crystal	case	theory	remark	offset of the solid's Fermi-referenced Ta 4f binding energy from the vacuum-referenced Ta 4f ionization energy of gaseous TaF5 [eV]	Ta 4f XPS chemical shift from the mean line of the electrode interior in the defect-free stack [eV]
TaC–monoclinic HfO2–TaC junction with all three layers (001)-oriented	Ta atom (bonded to 5 C at 2.14 to 2.33 Å; 2.2 Å from the defect's centre; in the electrode's outer plane) at an O vacancy (2.1 Å into the monoclinic HfO2(001) from the electrode's outer plane) in a stack	LAK ΔSCF on r2SCAN geometries	atoms' shifts narrowly missed their lab check; one small model of the interface; the stack has a lower, rebuilt form; atoms move off their sites	-12.05	-0.21